Computed values

r2SCAN on HSE06 geometries gives the Te–vacancy pair (V(Si)–Te(Si)) in diamond cubic Si (space group Fd3̄m) (charge -1, spin 1/2, about Cs symmetry, nucleus: Si with 4 Si at 2.36 to 2.39 Å, 4.05 Å from the atom with the most spin, mean of 2 alike) (remark: the isotropic part lacks core polarization) an isotropic ²⁹Si hyperfine coupling a of -26.5 MHz and an axial ²⁹Si hyperfine coupling b (A∥ = a + 2b) of -3.93 MHz.
rev-vdW-DF2 gives COH(ads) on CoSi₂(111) with Si termination a net Bader charge on the adsorbate of -0.68 e, a work function change on adsorption (one adsorbate per 1.12 nm²) of -0.40 eV and a highest harmonic wavenumber of the adsorbate of 3447 cm-1.
r2SCAN+rVV10 gives benzotriazole adsorbed on diamond(100)-(2×1), with one H on each dimer atom (molecular adsorbate, areal density 0.99 nm⁻²) a deformation energy of the surface of 0.00 eV, a deformation energy of the adsorbate of 0.00 eV, an interaction energy of the deformed adsorbate and surface of -0.56 eV and a nonlocal dispersion term of the adsorption energy of -0.42 eV.
r²SCAN predicts that an O atom (bonded to 1 In and 2 Zn; to 1 In and 3 Zn without the defect; 2.11 Å from the defect) at an O vacancy (charge +2; the missing O was bonded to 1 In, 1 Ga and 2 Zn; nearest metals In at 2.2 Å, Ga at 2.4 Å, Zn at 2.4 Å, Zn at 2.5 Å and In at 3.6 Å) in amorphous InGaZnO₄ quenched at 270 K/ps (remark: not checked against measurements; a learned potential made the glass; without the cell's charged background, about 0.2 eV higher per unit of positive charge; with the core hole its sign may differ) has an initial-state O 1s binding-energy shift (relative to its element's mean in the defect-free film) of -0.24 eV and an initial-state O 1s binding-energy shift (relative to the same atom without the defect) of -0.19 eV.
rev-vdW-DF2 predicts that the band of the rock of NH2 bonded to Si (mixed with the bend of OH bonded to Si; the lower in wavenumber of 2 such; one mode per cell) on a-Si₂N₂O surface (1.7 NH₂ nm⁻², 3.4 OH nm⁻², 3.4 NH nm⁻²) (slab model with a cell area of 1.2 nm²) (remark: such values missed their lab check in r2SCAN+rVV10; one small patch, and a learned potential made the glass) has a harmonic wavenumber of 834 cm-1.
r²SCAN gives an O atom (bonded to 4 In; 2.70 Å from the defect) at interstitial H (charge -1; as H on metal; nearest metals In at 1.8 Å, In at 2.2 Å, In at 2.8 Å, In at 3.4 Å and In at 3.5 Å) in non-crystalline In₂O₃ (remark: not checked against measurements; a learned potential made the glass; usually not the lowest form at this charge; without the cell's charged background, about 0.2 eV higher per unit of positive charge; with the core hole its sign may differ) an initial-state O 1s binding-energy shift (relative to its element's mean in the defect-free film) of -0.03 eV and an initial-state O 1s binding-energy shift (relative to the same atom without the defect) of -0.15 eV.
rev-vdW-DF2 gives the cleavage of cyclo[CH(SiI)CHCHCHCH]* to give C5H5* and SiI* over Si-terminated PtSi(011) (unit cell with b < a < c) (remark: not checked against measurements) a reaction energy (each species adsorbed separately) of 0.33 eV.
RPBE//r2SCAN+rVV10 gives the reaction RuO4 → RuO3* + O* (dissociative adsorption) on bare Mo(110) surface (1.12 nm² simulation cell) (remark: not checked against measurements; other bonds change too) a reaction energy (from the separated reactants to the product) of -7.49 eV.
harmonic transition-state theory on rev-vdW-DF2 gives the bond-breaking step that turns adsorbed SiF₂I₂ into adsorbed SiFI₂ plus fluorine adatom on Ni/Si-terminated NiSi(111) (remark: this method missed its lab check on barriers; only an estimate, as no saddle converged) a log10 of the forward rate constant in s⁻¹ (200 °C) of 2.0, a log10 of the forward rate constant in s⁻¹ (300 °C) of 3.9, a log10 of the forward rate constant in s⁻¹ (400 °C) of 5.2, a log10 of the backward rate constant in s⁻¹ (300 °C, per site at unit coverages) of -8.9 and a log10 of the reaction probability per collision from the gas (300 °C) of -8.6.
r2SCAN+rVV10 predicts that the tetragonal (P42/nmc) phase of HfO₂ doped with Gd on 6.25% of cation sites, with 1.56% of the O sites vacant for charge compensation (in-plane lattice fixed to the polar phase's (111) plane at 0% biaxial strain, most stable orientation of this phase, one Hf₃₀Gd₂O₆₃ special quasirandom structure) (remark: this method missed its lab check; the tetragonal cell is distorted, and is tetragonal only on average) has a mean static permittivity (at fixed strain) of 33.1, a static permittivity normal to the film (at fixed strain, with its fourfold axis at about 55° to the film's normal) of 29.5, a lowest principal static permittivity (at fixed strain) of 21.4, a middle principal static permittivity (at fixed strain) of 32.5 and a highest principal static permittivity (at fixed strain) of 45.3.
transition-state theory with Eckart tunneling on ωB97M-V//ωB97X-D3(BJ) gives the gas-phase reaction between Al(CH₃)₂Cl and atomic Cl yielding Al(CH₂)(CH₃)Cl and HCl by abstraction (remark: in ωB97M-V at 300 °C it's limited by collisions, so only an upper bound; overstated, as the saddle lies below the reactants; the pair may be trapped as a complex) a log10 of the reaction probability per collision (100 °C, high-pressure limit) of 0.0, a log10 of the reaction probability per collision (200 °C, high-pressure limit) of -0.1, a log10 of the reaction probability per collision (300 °C, high-pressure limit) of -0.3 and a log10 of the reaction probability per collision (400 °C, high-pressure limit) of -0.5.
HSE06 gives In substituting for Al in α-Al₂O₃ (charge -1, spin 1/2, about C3 symmetry, nucleus: In with 6 O at 2.10 to 2.34 Å, part of the defect and with the most spin) (remark: this charge is never the stable one; the isotropic part lacks core polarization) an isotropic ¹¹⁵In hyperfine coupling a of 11089 MHz and an axial ¹¹⁵In hyperfine coupling b (A∥ = a + 2b) of 30.9 MHz.
PBE0-D3(BJ)//ωB97X-D3(BJ) gives dissociative electron attachment to gas-phase CuI producing Cu⁻ and I (remark: not checked against measurements; includes a large, rough spin-orbit shift) a thermochemical threshold energy at 0 K of 1.66 eV.
PBEsol on rescaled r2SCAN geometries gives a freestanding nanowire (growth direction [111], diameter 1.49 nm) of NiAl (space group Pm3̄m) (modeled as a periodic Al₃₇Ni₃₇ cell of 74 atoms) (remark: this method missed its lab check on elements' work functions) a work function of 4.75 eV.
r2SCAN+rVV10 gives HfBr₄/a-SiO₂ (dried surface, strained exposed Si, 1.4 free OH nm⁻²) (molecular adsorbate, areal density 0.69 nm⁻²) (remark: one small patch, and a learned potential made the glass; the surface is metastable, as it has a lower form; at best metastable, as a reacted form is lower in r2SCAN+rVV10) a deformation energy of the surface of 0.16 eV, a deformation energy of the adsorbate of 0.48 eV, an interaction energy of the deformed adsorbate and surface of -1.84 eV, a nonlocal dispersion term of the adsorption energy of -0.50 eV, a zero-point energy change on adsorption of 0.01 eV and a highest harmonic wavenumber of the adsorbate of 273 cm-1.
PBEsol ΔSCF on HSE06 geometries predicts that an O atom (bonded to 3 Zr at 2.03 to 2.12 Å; 5.6 Å into the amorphous Hf0.5Zr0.5O2 from the interface) in a stack of a-Hf₀.₅Zr₀.₅O₂-coated a-SiO₂ (remark: atoms' shifts narrowly missed their lab check; one small model of the interface) has a core-level O 1s binding-energy shift (relative to the mean line inside the amorphous Hf0.5Zr0.5O2) of -0.37 eV, an initial-state part of the O 1s shift (relative to the mean line inside the amorphous Hf0.5Zr0.5O2) of -0.32 eV and a final-state (screening) part of the O 1s shift (relative to the mean line inside the amorphous Hf0.5Zr0.5O2) of -0.05 eV.
r²SCAN gives an O atom (neighbours Zn at 1.97 Å (which has 4 O), In at 2.13 Å (5 O), In at 2.20 Å (4 O), In at 2.25 Å (6 O); 3.09 Å from the defect) at an O vacancy holding one H (charge 0; as H on metal; the missing O was bonded to 2 In and 1 Zn; nearest metals Zn at 1.8 Å, In at 2.1 Å, In at 2.4 Å, Zn at 2.9 Å and Ga at 3.6 Å) in amorphous phase of In-Ga-Zn-O with 2:1:2 cation stoichiometry (remark: not checked against measurements; a learned potential made the glass; this form is never the stable one in HSE06) an isotropic ¹⁷O hyperfine coupling of -78.0 MHz, a principal ¹⁷O hyperfine value (smallest in size) of -57.0 MHz, a principal ¹⁷O hyperfine value (middle in size) of -57.0 MHz and a principal ¹⁷O hyperfine value (largest in size) of -119 MHz.
optB88-vdW//rev-vdW-DF2 gives CH₄* on CH₃-precovered Rh(111), 6.0 CH₃ nm⁻² (periodic surface cell of 1.01 square nanometres) (remark: the same calculation in rev-vdW-DF2 missed its lab check on clean surfaces; the search may have missed a lower arrangement of the layer) an adsorption energy (negative if bound) of -0.22 eV and a change in adsorption energy from the clean surface (positive if weaker) of -0.04 eV.
r2SCAN+rVV10 gives one He atom in methyl-terminated OSG (SiCOH) with Me/Si ≈ 0.67 (Si₂₇C₁₈O₄₅H₅₄ cell) (TS geometry at one supercell's bottleneck, centred 1.77 Å from the nearest atom of the empty host, with a closest He–H contact of 2.18 Å) (remark: the glass is a bond-switching model) a harmonic wavenumber of the guest with the glass held still (highest mode) of 230 cm-1 and a harmonic wavenumber of the guest with the glass held still (2nd highest mode) of 120 cm-1.
scalar-relativistic Hartree-Fock gives a pair of neutral Ga and Ta atoms in vacuum (vs. Ecm, classical scattering on the repulsive part of V(r), lowest state found) (remark: not checked against measurements) a momentum-transfer cross section (at 100 eV) of 4.57 Å², a momentum-transfer cross section (at 300 eV) of 2.87 Å², a momentum-transfer cross section (at 1000 eV) of 1.63 Å² and a momentum-transfer cross section (at 3000 eV) of 0.918 Å².
r2SCAN-D4//ωB97X-D3(BJ) gives dissociative electron capture by OsI to give Os + I⁻ in the gas phase (remark: not checked against measurements; includes a large, rough spin-orbit shift; an electronic state is unsure) a thermochemical threshold energy at 0 K of -0.22 eV.
PBEsol gives argon replacing iridium at the pure edge (1/2)⟨110⟩ dislocation in Ir (space group Fm3̄m) (b = 1/2⟨110⟩, line direction ⟨112⟩, slip plane (111), defect spacing of 9.4 Å along the line) (remark: the same calculation in r2SCAN missed its lab check in other metals; the core shifts or is rebuilt, so it depends on the defects' spacing) a binding energy to the dislocation (positive if they attract) of 2.89 eV.
RPBE//r2SCAN+rVV10 predicts that the reaction aniline → C6H6N* + H* (by C-H scission) on bare Ru(0001) surface (1.01 nm² periodic slab model) (remark: not checked against measurements) has a reaction energy (from the separated reactants to the adsorbed products) of -0.47 eV.
ωB97M-V/SMD//B3LYP-D4 gives the third transition state in the aqueous cleavage of the Zr-O bond of Zr(OH)3-OZr(OH)3 (a cluster model of ZrO2) by HF2⁻ (3 further explicit waters, etchant at 1 mol/L, a path on which the metal first binds the new group; at this point: 2 H transfers) a Zr-O Wiberg bond order (bond to the leaving group) of 0.59, an intrinsic atomic orbital charge on the central Zr of 1.77 e and an intrinsic atomic orbital charge on the leaving O of -0.86 e.
LDA predicts that rs-MgO (16-f.u. supercell, 1 Mg replaced with Sr) (stress-free, space group Im-3m, pseudocubic axes a ≤ b ≤ c) (remark: the same calculation in r2SCAN+rVV10 missed its lab check) has a soft-mode frequency along a of 263 cm-1, a soft-mode frequency along b of 263 cm-1, a soft-mode frequency along c of 263 cm-1, a soft-mode share of the ionic permittivity along a of 0.15, a soft-mode share of the ionic permittivity along b of 0.15 and a soft-mode share of the ionic permittivity along c of 0.15.
r²SCAN predicts that an O atom (bonded to 1 In and 2 Ga; 2.87 Å from the defect) at an O vacancy holding two H (charge +2; as one H on metal and a hydroxyl; the missing O was bonded to 2 Ga and 1 Zn; nearest metals Ga at 1.7 Å, Zn at 1.9 Å, Ga at 2.5 Å, Ga at 3.1 Å and In at 3.5 Å) in amorphous phase of In-Ga-Zn-O with 1:3:2 cation stoichiometry (remark: such values missed their lab check; a learned potential made the glass) has a quadrupole coupling C_Q of ¹⁷O of 5.83 MHz and a field-gradient asymmetry η of 0.35.
r2SCAN+rVV10 predicts that the etch step XeF2(g) → F (on 2 Cu) + XeF (on 2 Cu) (XeF2 breaking its Xe-F bond) on bare Cu(110) surface (in-plane supercell area: 1.08 nm2) has a zero-point correction to the reaction energy (from the separated reactants to the product) of -0.01 eV.
ωB97M-V//ωB97X-D3(BJ) predicts that gaseous Hf(CH2SiMe3)Cl3 (name: trichloro(trimethylsilylmethyl)hafnium) has a change in the cation's energy on relaxing from the neutral's geometry (the cation is rearranged) of -0.78 eV and a change in the anion's energy on relaxing from the neutral's geometry of -0.61 eV.
r²SCAN gives an O atom (bonded to 2 In and 2 Ga; to 2 In and 1 Ga without the defect; 3.16 Å from the defect) at an O vacancy holding two H (charge +2; as one H on metal and a hydroxyl; the missing O was bonded to 3 Ga; nearest metals Ga at 1.8 Å, Ga at 2.4 Å, Ga at 2.8 Å, Ga at 2.9 Å and Ga at 3.1 Å) in amorphous phase of In-Ga-Zn-O with 1:4:1 cation stoichiometry (remark: not checked against measurements; a learned potential made the glass; without the cell's charged background, about 0.2 eV higher per unit of positive charge; with the core hole its sign may differ) an initial-state O 1s binding-energy shift (relative to its element's mean in the defect-free film) of 0.48 eV and an initial-state O 1s binding-energy shift (relative to the same atom without the defect) of 1.01 eV.
ωB97M-V/SMD//B3LYP-D4 gives the splitting of the Si–N linkage of Si(OSiH₃)₂(NH₂)-NHSiH₃ (a molecular model of silicon oxynitride) by a molecule of HF in aqueous media (3 additional explicit water molecules, 1 M etchant, associative mechanism) (remark: this method missed its lab check; the change with temperature is unreliable; probably overstates the barrier, as another protonated group would leave first; ωB97M-V's Si-N barriers are far below those from measured etch rates) a Gibbs energy barrier at 80 °C (largest rise from the reactants or any minimum reached first) of 58.2 kJ/mol and a log10 of the Eyring rate per bond in s⁻¹ (80 °C, 1 mol/L of etchant) of 4.3.
HSE06 predicts that Pca21-phase HfO₂ with Ta on 12.5% and vacancies on 3.12% of the cation sites, the vacancies compensating the dopant charge (cell and ions relaxed to zero stress, single Hf₂₇Ta₄O₆₄ SQS cell) (remark: not checked against measurements) has a calculated band gap (counting any defect levels) of 5.24 eV.
ωB97M-V//PBE0-D3(BJ) gives the gas-phase reaction Ti(SiMe3)Cl3 → TiCl3 + SiMe3 (remark: not checked against measurements) a bond dissociation enthalpy at 298 K of 181.0 kJ/mol, a Gibbs energy of reaction at 298 K and 1 bar of 128 kJ/mol, a Gibbs energy of reaction at 500 K and 1 bar of 90 kJ/mol and a Gibbs energy of reaction at 700 K and 1 bar of 52 kJ/mol.